Formula; Space group; Functional; Result
V6MnGe; Pm-3; DFT (r2SCAN); "mean atoms-in-molecules (AIM) basin volume for V 11.8 Å3; mean atoms-in-molecules (AIM) basin volume for Mn 15.7 Å3; mean atoms-in-molecules (AIM) basin volume for Ge 18.3 Å3"
AuAg₂Ca; Cmcm; DFT (r2SCAN); "mean atoms-in-molecules (AIM) basin volume for Ca 14.3 Å3; mean atoms-in-molecules (AIM) basin volume for Ag 23.1 Å3; mean atoms-in-molecules (AIM) basin volume for Au 25.4 Å3"
Rh₇Tb₄Sb₆; Im-3m; DFT (r2SCAN); "mean atoms-in-molecules (AIM) basin volume for Tb 16.1 Å3; mean atoms-in-molecules (AIM) basin volume for Rh 19.4 Å3; mean atoms-in-molecules (AIM) basin volume for Sb 22.4 Å3"
Au₂PtBa₂; C2/m; DFT (r2SCAN); "mean atoms-in-molecules (AIM) basin volume for Ba 27.7 Å3; mean atoms-in-molecules (AIM) basin volume for Pt 29.7 Å3; mean atoms-in-molecules (AIM) basin volume for Au 32.2 Å3"
Ga₈CoHo₂; P4/mmm; DFT (r2SCAN); "mean atoms-in-molecules (AIM) basin volume for Ho 15.6 Å3; mean atoms-in-molecules (AIM) basin volume for Co 13.9 Å3; mean atoms-in-molecules (AIM) basin volume for Ga 18.3 Å3"
AgRb₂AsS₄; P-1; r2SCAN+rVV10; "mean atoms-in-molecules (AIM) basin volume for Rb 28.2 Å3; mean atoms-in-molecules (AIM) basin volume for Ag 21.9 Å3; mean atoms-in-molecules (AIM) basin volume for As 14.3 Å3; mean atoms-in-molecules (AIM) basin volume for S 31.7 Å3"
Rb2Zn(SeO3)2; R-3m; DFT (r2SCAN); "mean atoms-in-molecules (AIM) basin volume for Rb 23.2 Å3; mean atoms-in-molecules (AIM) basin volume for Zn 9.3 Å3; mean atoms-in-molecules (AIM) basin volume for Se 13.9 Å3; mean atoms-in-molecules (AIM) basin volume for O 15.2 Å3"
La₂Ca₄As₃O₂; I4/mmm; DFT (r2SCAN); "mean atoms-in-molecules (AIM) basin volume for Ca 13.3 Å3; mean atoms-in-molecules (AIM) basin volume for La 24.5 Å3; mean atoms-in-molecules (AIM) basin volume for As 40.1 Å3; mean atoms-in-molecules (AIM) basin volume for O 15.9 Å3"
NaAsI4; C2/c; r2SCAN+rVV10; "mean atoms-in-molecules (AIM) basin volume for Na 10.0 Å3; mean atoms-in-molecules (AIM) basin volume for As 19.3 Å3; mean atoms-in-molecules (AIM) basin volume for I 47.8 Å3"
BiInTi; Fddd; DFT (r2SCAN); "mean atoms-in-molecules (AIM) basin volume for Ti 13.2 Å3; mean atoms-in-molecules (AIM) basin volume for In 27.1 Å3; mean atoms-in-molecules (AIM) basin volume for Bi 31.2 Å3"
Bi₂O₃; Pbcn; r2SCAN+rVV10; "mean atoms-in-molecules (AIM) basin volume for Bi 21.1 Å3; mean atoms-in-molecules (AIM) basin volume for O 14.3 Å3"
Hg₃KCs₄F₁₂; Im-3m; DFT (r2SCAN); "mean atoms-in-molecules (AIM) basin volume for Cs 34.9 Å3; mean atoms-in-molecules (AIM) basin volume for K 17.5 Å3; mean atoms-in-molecules (AIM) basin volume for Hg 16.9 Å3; mean atoms-in-molecules (AIM) basin volume for F 15.9 Å3"